{"formula": "OH⁻-mediated Si–N bond breaking in the Si(NH2)2(OH)-NHSiH3 cluster model of silicon nitride in water", "case": "extra explicit waters: 3, etchant: 1 M, mechanism: associative", "xc": "ωB97M-V/C-PCM//B3LYP-D4", "remark": "this method missed its lab check; in ωB97M-V/SMD it lies below a neighboring minimum, so is no barrier from that side", "ΔG(separated reactants → Si-N cleavage TS3) at 25 °C [kJ/mol]": 60.0}
{"formula": "GaN", "case": "substitutional germanium on the nitrogen site, charge 0, spin 1/2, about C1 symmetry, nucleus: Ga with 4 N at 1.92 to 1.95 Å, 5.01 Å from the atom with the most spin", "xc": "r²SCAN on HSE06 geometries", "remark": "the isotropic part lacks core polarization; in a test radical the isotropic part was over 25% off the all-electron value", "⁶⁹Ga isotropic hyperfine coupling [MHz]": 20.9, "b(⁶⁹Ga) (axial hf term, A∥ = a + 2b) [MHz]": 3.53}
{"formula": "gas-phase oxygen atom transfer reaction MoO2I2 + CO → MoOI2 + CO2", "xc": "transition-state theory with Eckart tunneling on PW6B95-D3(BJ)//ωB97X-D3(BJ)", "remark": "the same calculation in ωB97M-V missed its lab check on rates; needs a change of spin, so may be far slower", "base-10 logarithm of the bimolecular rate constant in cm³ molecule⁻¹ s⁻¹ for the singlet path at 100 °C in the high-pressure limit": -29.3, "base-10 logarithm of the bimolecular rate constant in cm³ molecule⁻¹ s⁻¹ for the singlet path at 200 °C in the high-pressure limit": -26.0, "base-10 logarithm of the bimolecular rate constant in cm³ molecule⁻¹ s⁻¹ for the singlet path at 300 °C in the high-pressure limit": -23.9, "base-10 logarithm of the bimolecular rate constant in cm³ molecule⁻¹ s⁻¹ for the singlet path at 400 °C in the high-pressure limit": -22.3}
{"formula": "wurtzite-type AlN with lanthanum substituted on 16.7% of the cation sites", "case": "(0001) film, in-plane biaxial strain +1%, a single quasi-random Al40La8N48 configuration", "xc": "r²SCAN+rVV10", "remark": "not checked against measurements", "lattice parameter a [Å]": 3.278, "c-axis length [Å]": 5.156}
{"formula": "(010) 180° domain wall in orthorhombic Pca21 Zr0.875Ti0.125O2", "case": "wall type with unswitched tetragonal distortion and zero relative shift of the polar layers, one random distribution of the cations, 216 sites in the model", "xc": "PBEsol on r²SCAN+rVV10 geometries", "remark": "not checked against measurements; the walls aren't all flat", "domain wall formation energy (DWE) [mJ/m²]": 214}
{"formula": "alpha-Al2O3", "sg": "R-3c", "case": "Se on O's site, net spin 0 μB at charge +2 and 1 μB at charge +1", "xc": "HISS", "remark": "one charge is never the lowest (negative U)", "offset ΔQ of the potential energy curve minima for charge states +2 and +1 [amu^½ Å]": 7.75, "maximum ionic displacement between the +2 and +1 charge states [Å]": 0.80}
{"formula": "HfSiO4", "sg": "I41/amd", "case": "vacancy of O, net spin 0 μB at charge -2 and 1 μB at charge -3", "xc": "HSE06 + one-dimensional multiphonon theory", "remark": "the spin is unsure; the repulsion is overstated; such values missed their lab check badly, and real capture can be far faster", "direct MPE electron capture cross section at room temperature (initial charge -2) [cm²]": 3.6e-23, "direct MPE electron capture cross section at 450 K (initial charge -2) [cm²]": 3.6e-22, "nonradiative electron capture coefficient at room temperature, direct multiphonon emission, for a center initially in charge state -2 [cm³/s]": 1.7e-16, "activation energy of the electron capture cross-section near 300 K, charge state -2 [eV]": 0.16}
{"formula": "R3m-phase InGaZnO4 doped on the Ga site at Ta/(Ta + Ga) = 25 at.% (3.1×10²¹ Ta atoms/cm³)", "case": "crystalline, separate Ga and Zn layers, periodic dopants (q = 0), undoped r2SCAN cell, w/o SOC", "xc": "HSE06 on r²SCAN geometries", "remark": "not checked against measurements; dopant states pin the Fermi level, so the carrier count is an estimate", "tantalum character of the conduction band edge [%]": 2.3, "conduction-band-edge spin splitting ΔE_c (minority − majority) [eV]": -0.019}
{"formula": "clean wurtzite ZnO(10-10)", "case": "surface Zn atom (bonded to 3 O, and to Cl of the adsorbate; level with the adsorbate-free surface's top heavy atom; one of 4 alike) beside the adsorbed product of the step HfCl4 → HfCl3* + Cl*, θ = 0.75 nm⁻²", "xc": "HSE06 ΔSCF on r²SCAN+rVV10 geometries", "remark": "its lab check passed, but had no case like this; the product may have lower forms", "E_B(Zn 2p3/2) − E_B(substrate Zn 2p3/2) [eV]": 0.41}
{"formula": "Sn substituting for one Si atom at a depth of 1.9 Å in Si-terminated NbSi2(10-12)", "xc": "BEEF-vdW on rescaled rev-vdW-DF2 geometries", "remark": "the same calculation in rev-vdW-DF2 missed its lab check on pure metals", "formation energy of substitutional Sn on the Si site (relative to bulk solid α-Sn and Si) [eV]": 1.74, "segregation energy E_seg with respect to the same type of site at a depth of 4.1 Å (negative if this site is favoured) [eV]": 0.09}
{"formula": "amorphous In-Ga oxide (In:Ga = 3:1)", "case": "In atom (bonded to 6 O; 3.55 Å from the defect) at an O vacancy (charge +2; the missing O was bonded to 1 In and 2 Ga; nearest metals Ga at 2.1 Å, In at 2.3 Å, Ga at 2.8 Å, In at 3.4 Å and Ga at 3.4 Å)", "xc": "r2SCAN", "remark": "not checked against measurements; a learned potential made the glass; includes a lasting rearrangement of the glass; without the cell's charged background, about 0.2 eV higher per unit of positive charge; with the core hole its sign may differ", "initial-state In 1s core-level binding energy shift relative to the In average in the defect-free film [eV]": 0.58, "initial-state contribution to the In 1s binding energy shift, referenced to the same atom with no defect present [eV]": 0.02}
{"formula": "the gas-phase ion-pair formation e⁻ + ZrOCl → ZrCl⁺ + O⁻ + e⁻", "xc": "B2GP-PLYP-D3(BJ)//ωB97X-D3(BJ)", "remark": "not checked against measurements", "thermochemical threshold E_th(0 K) [eV]": 13.16}
{"formula": "a 3-atom Cu cluster on Cu(100)", "case": "lowest form found, unreacted with the surface", "xc": "PBEsol", "remark": "the same calculation in r2SCAN+rVV10 missed its lab check", "cluster binding energy per atom vs. separated adatoms on the surface (positive = bound) [eV]": 0.27, "detachment energy of one atom to an isolated adatom [eV]": 0.44, "formation energy per atom with respect to bulk metal [eV]": 0.44, "E_b/n relative to isolated gas-phase atoms (positive = bound) [eV]": 3.63}
{"formula": "near-interface N dangling bond with three Ga back bonds for SiO2 on polar-oriented Al0.25Ga0.75N", "case": "1.1 Å from the SiO2/N-face Al0.25Ga0.75N(000-1) interface (interface 2), on the Al0.25Ga0.75N side", "xc": "HISS", "remark": "one site in one model; the defect moves or rebonds away from this site; not converged with the cell's size; the same calculation in HSE06 failed its lab check on Si and SiC", "+1/0 CTL relative to the Al0.25Ga0.75N VBM [eV]": 1.91}
{"formula": "AlN(0001) with NH3 on one quarter of the topmost Al atoms and NH2 on all the others", "case": "band of the N-H stretch of hydrogen-bonded NH2 bonded to Al (3 modes per cell), 1.0 nm² surface cell", "xc": "rev-vdW-DF2", "remark": "the slab has an unscreened polarization field", "average bond length for the stretching mode [Å]": 1.030}
{"formula": "Li2La2Si3", "sg": "Cmcm", "case": "r2SCAN structure, axes a < c < b", "xc": "r²SCAN + SOC", "⟨v_F⟩ [×10⁵ m/s]": 4.15}
{"formula": "C in place of one Al atom 4.2 Å below the Al/Ru-terminated RuAl(110) surface", "case": "C relaxes off the site", "xc": "RPBE on rescaled rev-vdW-DF2 geometries", "remark": "the same calculation in rev-vdW-DF2 missed its lab check on pure metals", "substitution energy of C for Al (C referenced to gas-phase CH4 minus 2 H2, Al to solid Al) [eV]": 5.05}
{"formula": "TiGeSb", "sg": "P4/nmm, no. 129", "case": "geometry optimized at the r²SCAN level", "xc": "HSE06", "ballistic conductance per unit area across the (001) plane [×10¹⁵ S/m²]": 0.242, "ballistic conductance per unit area across the (100) plane [×10¹⁵ S/m²]": 0.567, "ballistic conductance per unit area across the (110) plane [×10¹⁵ S/m²]": 0.484, "ballistic conductance per unit area across the (101) plane [×10¹⁵ S/m²]": 0.522, "ballistic conductance per unit area across the (111) plane [×10¹⁵ S/m²]": 0.474}
{"formula": "gaseous P(tBu)3", "xc": "PBE0-D3(BJ)", "central-atom-to-ligand P-C distance [Å]": 1.910, "IAO partial charge of the central P atom [e]": 0.41, "atoms-in-molecules (AIM) charge of the central P atom [e]": 1.10}
{"formula": "SiN adsorbed on Al/Rh-terminated RhAl(110)", "xc": "rev-vdW-DF2", "remark": "this method missed its lab check", "formation energy relative to NH3(g), SiH4(g) and H2(g) [eV]": -0.11}
{"formula": "(CH3)2NNH2(ads) → CH3N(CH2)NH2(ads) + H(ads) on the Mo(110) surface", "xc": "harmonic transition-state theory on RPBE//rev-vdW-DF2", "log₁₀ of the forward rate constant k_f (s⁻¹) at 200 °C": 7.3, "log₁₀ of the forward rate constant k_f (s⁻¹) at 300 °C": 8.2, "log₁₀ of the forward rate constant k_f (s⁻¹) at 400 °C": 8.9, "log10 of the reverse rate coefficient in s⁻¹ per surface site at 300 °C, for unit coverages of the reacting species": 2.2, "log₁₀ of the surface reaction probability per collision from the gas phase at 300 °C": -5.0}
{"formula": "the gas-phase ligand exchange RuOF4 + Al(CH3)3 → RuO(CH3)F3 + Al(CH3)2F", "xc": "PW6B95-D3(BJ)//ωB97X-D3(BJ)", "remark": "not checked against measurements", "ΔH_r(T = 298 K) [kJ/mol]": -240.6}
{"formula": "gaseous Ce(C5HMe4)3 (C5HMe4 has SMILES Cc1c(C)c(C)[cH-]c1C)", "case": "from the crystal with space group R-3, 2 formula units per primitive cell", "xc": "rev-vdW-DF2", "electric dipole moment [D]": 0.03, "minimum harmonic wave number [cm⁻¹]": 35, "mean Ce–C bond distance [Å]": 2.838}
{"formula": "amorphous HfO2 with 6.7×10¹⁴ OH/cm²", "case": "reaction [C5H7O2]* + Hf(OtBu)4 → OtBu* + [C5H7O2]Hf(OtBu)3* (Hf(OtBu)4 = tetrakis(tert-butoxo)hafnium) at a full inhibitor layer of acetylacetone (enol) (bound by Hacac + OH* → C5H7O2* + H2O; 3.3 per nm²), less one molecule per cell,, surface cell area 1.19 nm²", "xc": "rev-vdW-DF2//r²SCAN+rVV10", "remark": "not checked against measurements; an unconfirmed saddle; one patch of a glass that a learned potential made", "E_TS − E(separated reactants) [eV]": 1.17}
{"formula": "4H-SiC", "sg": "P6_3mc, no. 186", "case": "vacancy–fluorine defect pair (Va_C–F_C), 4H polytype, charge 0, spin 1/2, on the quasi-cubic site of C and the quasi-cubic site of C, about C1 symmetry, nucleus: F with 2 Si at 1.80 to 1.86 Å, part of the defect, 2.57 Å from the atom with the most spin", "xc": "r²SCAN on HSE06 geometries", "remark": "in a test radical the isotropic part was over 25% off the all-electron value", "Fermi contact hyperfine constant for ¹⁹F [MHz]": 1228, "¹⁹F axial hyperfine parameter (A∥ − a_iso)/2 [MHz]": 50.9}
{"formula": "amorphous In-Ga-Zn-O (In:Ga:Zn = 1:1:2)", "case": "In atom (with a share of the trapped electrons; neighbours O at 2.08, 2.26, 2.32 and 2.40 Å; nearest metal Zn at 2.64 Å; 3.47 Å from the defect) at interstitial H (charge -1; as a hydroxyl; nearest metals Zn at 2.3 Å, Zn at 2.4 Å, In at 2.5 Å, Ga at 2.6 Å and Ga at 2.8 Å)", "xc": "r2SCAN", "remark": "not checked against measurements; a learned potential made the glass; it may ionize in a larger cell; metals trap two of the electrons, and in HSE06 such forms are almost never as stable as charge +1; without the cell's charged background, about 0.2 eV higher per unit of positive charge; with the core hole its sign may differ", "initial-state In 1s core-level binding energy shift relative to the In average in the defect-free film [eV]": -0.23, "initial-state contribution to the In 1s binding energy shift, referenced to the same atom with no defect present [eV]": 0.00}
{"formula": "silicon dangling bond with two Si neighbors and one O neighbor, near the interface between Si(001) and HfO2", "case": "at a depth of 0.6 Å in Si, measured from interface 2 between its lower (001) face and HfO2", "xc": "r2SCAN", "remark": "one site in one model; shallow levels aren't counted", "stable charge state q for E_F = E_V (Si) [e]": 1, "stable charge state with the Fermi level at the conduction band minimum of Si [e]": -1}
{"formula": "fluorite AuAl2(110) with one adsorbed Cl atom per cell", "case": "153 Å² surface cell", "xc": "PBEsol + Boltzmann transport", "remark": "the same calculation in r2SCAN missed its lab check on pure metals; the bare face reconstructs in this cell", "degree of diffuse electron scattering, 1 - p (0 when purely specular)": 0.386, "surface-scattering contribution to the resistivity–thickness product per surface, thick-film limit, averaged over current directions [μΩ cm nm]": 6.78, "thickness-normalised excess resistivity Δρ·d for one surface of a thick film, current in the [1-10] direction [μΩ cm nm]": 5.00, "thickness-normalised excess resistivity Δρ·d for one surface of a thick film, current in the [001] direction [μΩ cm nm]": 8.51, "diffuse electron scattering cross section per defect [Å²]": 15.0, "rise in ρd above the clean-surface value, normalised to one defect per nm² [μΩ cm nm]": 2.63}
{"formula": "single Ni atom on freestanding GaS monolayer with one S vacancy in the top S layer", "xc": "r²SCAN+rVV10", "remark": "not checked against measurements", "E_b for penetration through the sheet, from the most stable site [eV]": 2.93}
{"formula": "Si-terminated TaSi2(10-12) with subsurface interstitial F", "case": "1.0 F nm⁻², minimum-energy site for 2.15 Å ≤ depth ≤ 4.3 Å", "xc": "r²SCAN+rVV10 on rescaled rev-vdW-DF2 geometries", "remark": "the same calculation in rev-vdW-DF2 missed its lab check on pure metals; a host atom moved far off its site", "solution energy E_sol of F relative to HF(g) − ½ H2(g) (E_sol < 0 exothermic) [eV]": 2.45, "energy difference ΔE with respect to F at the surface adsorption site [eV]": 3.76}
{"formula": "single gas-phase pair of neutral Kr and Rb atoms", "case": "state: lowest found, energy reference: free atoms", "xc": "scalar-relativistic CCSD(T)", "remark": "not checked against measurements", "energy relative to the separated atoms at R = 0.3 Å [eV]": 8504.5, "energy relative to the separated atoms at R = 0.35 Å [eV]": 5761.6, "energy relative to the separated atoms at R = 0.4 Å [eV]": 3989.5, "energy relative to the separated atoms at R = 0.45 Å [eV]": 2873.4, "energy relative to the separated atoms at R = 0.5 Å [eV]": 2149.6, "energy relative to the separated atoms at R = 0.6 Å [eV]": 1167.6}
{"formula": "bare Ir(111) slab", "case": "O atom (bonded to Ru) of intact adsorbed RuO4, θ = 0.98 nm⁻²", "xc": "r²SCAN on r²SCAN+rVV10 geometries", "remark": "at best metastable, as a reacted form is lower", "net Bader charge of the oxygen atom in the ground state [e]": -0.56, "QTAIM charge of O in the presence of the core hole, including the hole's charge [e]": -0.48, "ΔN_Bader of the adsorbate (core-hole state minus ground state, overestimates charge transfer)": 0.96}